Calculated properties

Q: What does optB88-vdW//rev-vdW-DF2 give for the reaction Mo(N(CH3)2)4* + O* → Mo(CH3NCH2)(N(CH3)2)3* + OH* on Mo(111) (remark: the same calculation in rev-vdW-DF2 missed its lab check)?
A: The E_act vs. separately adsorbed reactants is 0.71 eV.

Q: What does r²SCAN+rVV10//rev-vdW-DF2 give for the reaction Ru(dmbd)(CO)* → Ru(dmbd)* + CO* on Al-terminated RuAl(100) (dmbd: 2,3-dimethylbutadiene) (remark: this method puts whole depositions too far uphill)?
A: The reaction energy at infinite separation of the adsorbed species is 1.78 eV.

Task: estimate the ωB97X-D3(BJ) result for the transition state of the gas-phase reaction CoCp2 + Si(OH)(NH2)3 → Co(OSi(NH2)3)Cp + CpH (doublet path; second reactant: a molecular model of a silanol on nitride; surface modeled: silicon nitride) (remark: another of the model's groups binds in the highest saddle, which may lie too low).
Answer: interatomic distance R(Co-C) of the cleaving bond 2.21 Å, order of the breaking cobalt-carbon bond from Mayer analysis 0.91, interatomic distance R(H-O) of the cleaving bond 1.31 Å, order of the breaking hydrogen-oxygen bond from Mayer analysis 0.31, length of the forming Co–O bond 1.89 Å and MBO of the forming Co–O bond 0.56

Task: estimate the r2SCAN meta-GGA result for hydrogen substituting for oxygen (H_O) in amorphous InGaZnO4 generated with a cooling rate of 270 K/ps (mean over sites, EF = Ec, versus ½O2 and ½H2) (remark: a learned potential made the glass; not checked against measurements; some of its traps are shallow in r2SCAN, and may ionise in a larger cell).
Answer: formation energy in charge state -1 4.64 eV

Q: What does HSEsol give for a Li_{Mg}-V_{Mg} pair in MgO (most stable geometry for each charge state) (remark: the supercell may bias an open shell's anisotropy; not checked against measurements)?
A: The lowest eigenvalue of the elastic dipole tensor in charge state 0 (positive for lattice expansion) is -2.0 eV, the intermediate principal elastic dipole component, charge 0 (sign convention: positive = expansive) is 6.2 eV and the P1 in the 0 charge state (elastic dipole principal values ordered P1 ≥ P2 ≥ P3, positive for dilatation of the crystal) is 8.6 eV.

Task: estimate the ωB97X-D3(BJ) result for gaseous ZrCl3(O2CH)⁺ (doublet, cation of: trichloro(formato)zirconium).
Answer: maximum Hirshfeld spin population ρs(Cl) 0.50 and Hirshfeld spin population on the formato ligand 0.00

Task: estimate the r²SCAN+rVV10//rev-vdW-DF2 result for Rh(cyclo[C(CHCH3)CHCHCHCH]) adspecies on the (111) surface of rhodium (remark: the same calculation in rev-vdW-DF2 missed its lab check; the slab's lower magnetic state isn't used).
Answer: ΔEf (vs. Rh(s), CH4(g), H2(g)) 6.78 eV

Task: estimate the HSE06-D3(BJ)//r²SCAN+rVV10 result for the ligand transfer O* + Hacac → O-H* + acac*, which hands acac to a top Mo atom (originally bonded to 6 O) on bare α-MoO3(010) (1.29 nm² cell) (remark: not checked against measurements; the slab may be too thin).
Answer: ΔE‡ relative to the adsorbed state 1.20 eV, transition state energy with respect to the separated reactants 0.82 eV, reverse barrier 0.48 eV and overall barrier (largest rise from any state to a later one) 1.20 eV

Q: What does r2SCAN meta-GGA give for an In atom (with a share of the trapped electrons; neighbours O at 2.07, 2.10, 2.30 and 2.43 Å; nearest metal Ga at 2.80 Å; 1.67 Å from the defect) at an O vacancy (charge 0; the missing O was bonded to 1 In, 1 Ga and 2 Zn; nearest metals Ga at 1.6 Å, In at 1.7 Å, Zn at 2.4 Å, Zn at 2.5 Å and Zn at 3.5 Å) in a-In–Ga–Zn–O with cation ratio In:Ga:Zn = 4:1:1 (remark: such values missed their lab check, which had only other elements; a learned potential made the glass)?
A: The ¹¹⁵In quadrupole coupling C_Q (eQV_zz/h) is 277 MHz and the asymmetry parameter of the nuclear quadrupole interaction is 0.39.

Q: What does transition-state theory on optB88-vdW//r²SCAN+rVV10 give for the reaction CHO2* + H2 → HCOOH + H* at a full inhibitor layer of HCOOH (bound by HCOOH + NH2* → CHO2* + NH3; 4.3 per nm²) on amorphous Si3N4 with 4.3 NH2 and 4.3 NH per nm² (1.16 nm² cell, gas at 10 Pa) (remark: r2SCAN+rVV10 missed its lab check on layers' densities and losses; its edge-sharing tetrahedra may be unusually reactive; one patch of a glass that a learned potential made; the loss may only thin the layer; the slab has a lower form)?
A: The common logarithm of the net per-site reaction rate in s⁻¹ at 150 °C, competition from other reactions ignored is -21.1, the common logarithm of the net per-site reaction rate in s⁻¹ at 250 °C, competition from other reactions ignored is -16.6, the common logarithm of the net per-site reaction rate in s⁻¹ at 350 °C, competition from other reactions ignored is -13.5 and the common logarithm of the net per-site reaction rate in s⁻¹ at 450 °C, competition from other reactions ignored is -11.3.

Task: estimate the r²SCAN-D4//ωB97X-D3(BJ) result for the gas-phase dissociative ionization e⁻ + TaCl2(NMe2) → TaCl(NMe2) + Cl⁺ + 2 e⁻ (remark: not checked against measurements; a ground state's spin is unsure).
Answer: thermochemical onset at 0 K 17.95 eV

Q: What does ωB97M-V//PBE0-D3(BJ) give for the gas-phase reaction TiPhCl3 → TiCl3 + Ph (remark: not checked against measurements; unsure, as CCSD(T) disagrees)?
A: The reaction enthalpy for bond cleavage at 298 K is 241.7 kJ/mol, the ΔGr at 298 K and 1 bar is 191 kJ/mol, the ΔGr at 500 K and 1 bar is 155 kJ/mol and the ΔGr at 700 K and 1 bar is 119 kJ/mol.

Task: estimate the HSE06 on r²SCAN geometries (VASP) result for Ti_Ga at the (111) intrinsic stacking fault in cubic GaAs (F-43m) (net charge +1 e) (remark: not checked against measurements; uncertain by about 0.005 eV from the potential step across the fault).
Answer: dopant segregation energy at the site closest to the fault plane, taken from the side of the polar fault with the lower dopant energy, negative values meaning segregation is favored -0.094 eV

Task: estimate the HSE06 on r²SCAN geometries result for an O atom (bonded to 3 Ga at 1.84 to 2.01 Å) in a-Ga2O3 (melt-quench model no. 4, without defects) (remark: such values missed their lab check; a learned potential made the glass).
Answer: ¹⁷O quadrupolar coupling constant C_Q 5.93 MHz

Task: estimate the r²SCAN with semicore states result for a Zn atom (bonded to 5 O at 1.99 to 2.36 Å) in a-InZnO (In:Zn = 1:5) (melt-quench model no. 1, without defects) (remark: such values missed their lab check; a learned potential made the glass).
Answer: ⁶⁷Zn quadrupolar coupling constant C_Q 26.9 MHz

Q: What does r²SCAN+rVV10 give for trisilylamine adsorbed on fluorinated monoclinic ZrO2(-111), with 18.0 F per nm² (molecular adsorbate, areal density 0.75 nm⁻²) (remark: the surface is metastable, as it has a lower form; a bond of the surface opens)?
A: The net charge of the adsorbed species by Bader partitioning is 0.13 e and the ΔE_vac on adsorption is -0.36 eV.